Calculated properties

## RuTi in #221, silver diffusing by the vacancy mechanism, occupying the Ti lattice site, associated with a missing Ti atom
r²SCAN results
remark: not checked against measurements; an upper bound; activation energies built on it missed their lab check
migration barrier (in all three dimensions): 2.57 eV
top of the highest hop in which the guest moves (above the lowest guest-vacancy pair): 2.32 eV

## W in #229, potassium diffusing by the vacancy mechanism, occupying the W lattice site, associated with a missing W atom
PBEsol on r2SCAN geometries results
remark: not checked against measurements
migration barrier (in all three dimensions): 2.33 eV
top of the highest hop in which the guest moves (above the lowest guest-vacancy pair): 0.03 eV
solute-vacancy binding energy (positive if they attract): 1.11 eV

## Ni3Si in #221, beryllium diffusing interstitially
PBEsol on r2SCAN geometries results
remark: not checked against measurements
migration barrier (within the (001) plane): 0.76 eV
migration barrier (in all three dimensions): 0.76 eV
solution energy at the highest saddle (against bulk Be): 3.07 eV

## NbSi2 in #180, copper diffusing by the vacancy mechanism, occupying the Nb lattice site, associated with a missing Nb atom
optB86b-vdW on r2SCAN geometries results
remark: not checked against measurements; an upper bound; activation energies built on it missed their lab check
migration barrier (in all three dimensions): 4.29 eV
top of the highest hop in which the guest moves (above the lowest guest-vacancy pair): 3.97 eV

## Nb2N in #162, beryllium diffusing by the vacancy mechanism, occupying the Nb lattice site, associated with a missing Nb atom
optB86b-vdW on r2SCAN geometries results
remark: not checked against measurements; activation energies built on it missed their lab check
migration barrier (within the (001) plane): 2.51 eV
upper bound on the migration barrier (in all three dimensions): 2.99 eV
top of the highest hop in which the guest moves (above the lowest guest-vacancy pair): 2.51 eV

## Ti2CN in #141, zinc diffusing interstitially, chemically ordered alloy
r²SCAN results
remark: not checked against measurements
migration barrier (along [100]): 1.47 eV
migration barrier (in all three dimensions): 1.75 eV
solution energy at the highest saddle (against bulk Zn): 9.49 eV

## Ni2Al3 in #164, palladium diffusing by the vacancy mechanism, occupying the Ni lattice site, associated with a missing Ni atom
PBEsol on r2SCAN geometries results
remark: not checked against measurements; the whole cell distorts, so it may depend on the cell's size; activation energies built on it missed their lab check
migration barrier (within the (001) plane): 2.52 eV
upper bound on the migration barrier (in all three dimensions): 2.62 eV
top of the highest hop in which the guest moves (above the lowest guest-vacancy pair): 2.52 eV

## TaB2 in P6/mmm, Cd migration by the vacancy mechanism, on Ta's site, paired with a vacancy of Ta
PBEsol on r2SCAN geometries results
remark: not checked against measurements; a structure wasn't relaxed in its final electronic state; activation energies built on it missed their lab check
migration barrier (within the (001) plane): 6.25 eV
upper bound on the migration barrier (in all three dimensions): 8.44 eV
top of the highest hop in which the guest moves (above the lowest guest-vacancy pair): 0.65 eV

## IrSi in Pnma, Co migration by the vacancy mechanism, on Si's site, paired with a vacancy of Si, axes b < a < c
RPBE on r2SCAN geometries results
remark: not checked against measurements; an upper bound; activation energies built on it missed their lab check
migration barrier (along [010]): 0.65 eV
upper bound on the migration barrier (in all three dimensions): 1.53 eV
top of the highest hop in which the guest moves (above the lowest guest-vacancy pair): 0.34 eV

## HfSiO4 in I41/amd, Au migration by the interstitial mechanism, path: the lowest for long-range travel along one line, charge -1
HSE06 results
remark: not checked against measurements
migration barrier: 0.49 eV

## Ta4N3 in #139, zinc diffusing interstitially, vacancy-ordered rock-salt structure
RPBE on r2SCAN geometries results
remark: not checked against measurements; a lower path may be missing
migration barrier (within the (001) plane): 3.86 eV
upper bound on the migration barrier (in all three dimensions): 4.33 eV
solution energy at the highest saddle (against bulk Zn): 8.21 eV

## Pt, V_Pt-mediated Ge_Pt diffusion, path: the lowest for long-range travel
PBEsol results
migration barrier: 0.96 eV

## migration of the complex of substitutional Cu and a vacancy on Al sites along the Σ3 (112) symmetric tilt grain boundary about [1-10] in CsCl-structured RhAl
RPBE results
remark: not checked against measurements
migration barrier (along [1-10]): 2.06 eV
migration barrier (along [11-1]): 2.71 eV
migration barrier in the easiest direction minus the bulk's: -0.18 eV
migration barrier in the easiest direction minus the bulk's, plus the segregation energy: 0.08 eV

## rock salt ZrN in #225, V_Zr-mediated Ge_Zr diffusion, path: the lowest for long-range travel
r²SCAN results
remark: not checked against measurements
migration barrier: 2.88 eV

## NbN in #187, germanium diffusing interstitially
PBEsol on r2SCAN geometries results
remark: not checked against measurements
migration barrier (within the (001) plane): 2.34 eV
upper bound on the migration barrier (in all three dimensions): 3.77 eV
solution energy at the highest saddle (against bulk Ge): 11.80 eV
energy of the true interstitial above the lowest form, where it takes a host atom's site: 1.69 eV
migration barrier as a true interstitial, never resting on a host atom's site: 1.89 eV

## diffusion of the pair of substitutional Al and a vacancy on Ni sites in bulk MnP-type NiSi
r²SCAN results
remark: not checked against measurements; a path might leave an antisite behind
migration barrier: 2.23 eV

## diffusion of the pair of substitutional Cl and a vacancy on Si sites along the Σ3 (112)[1-10] symmetric tilt grain boundary in fluorite CoSi2
PBEsol results
remark: not checked against measurements
migration barrier (along [1-10]): 1.78 eV
migration barrier (along [11-1]): 2.64 eV
migration barrier in the easiest direction minus the bulk's: 0.06 eV
migration barrier in the easiest direction minus the bulk's, plus the segregation energy: -1.52 eV

## Ru2Al3 in #139, sodium diffusing by the vacancy mechanism, occupying the Al lattice site, associated with a missing Al atom
RPBE on r2SCAN geometries results
remark: not checked against measurements; an upper bound; activation energies built on it missed their lab check
migration barrier (within the (001) plane): 1.22 eV
upper bound on the migration barrier (in all three dimensions): 3.34 eV
top of the highest hop in which the guest moves (above the lowest guest-vacancy pair): 0.22 eV

## ZrC in #225, germanium diffusing interstitially
RPBE on r2SCAN geometries results
remark: not checked against measurements
migration barrier (in all three dimensions): 3.01 eV
solution energy at the highest saddle (against bulk Ge): 8.49 eV
energy of the true interstitial above the lowest form, where it takes a host atom's site: 1.33 eV
migration barrier as a true interstitial, never resting on a host atom's site: 1.68 eV

## Mo2C in Pbcn, Sn migration by the interstitial mechanism, axes a < c < b
RPBE on r2SCAN geometries results
remark: not checked against measurements
migration barrier (along [001]): 0.69 eV
migration barrier (in all three dimensions): 1.89 eV
solution energy at the highest saddle (against bulk Sn): 8.24 eV

## NbC in #225, palladium diffusing interstitially
optB86b-vdW on r2SCAN geometries results
remark: not checked against measurements
migration barrier (in all three dimensions): 2.76 eV
solution energy at the highest saddle (against bulk Pd): 9.69 eV
energy of the true interstitial above the lowest form, where it takes a host atom's site: 0.86 eV
migration barrier as a true interstitial, never resting on a host atom's site: 1.90 eV

## TaC in Fm-3m, Bi migration by the vacancy mechanism, on Ta's site, paired with a vacancy of Ta
PBEsol on r2SCAN geometries results
remark: not checked against measurements; a saddle isn't fully relaxed; activation energies built on it missed their lab check
migration barrier (in all three dimensions): 5.21 eV
top of the highest hop in which the guest moves (above the lowest guest-vacancy pair): 2.66 eV

## Ta in #229, iron diffusing interstitially
RPBE on r2SCAN geometries results
remark: not checked against measurements; activation energies built on it missed their lab check
migration barrier (in all three dimensions): 0.13 eV

## diffusion of the pair of substitutional S and a vacancy on Si sites in bulk C54 TiSi2
rev-vdW-DF2 results
remark: the same calculation in r2SCAN missed its lab check
migration barrier: 0.81 eV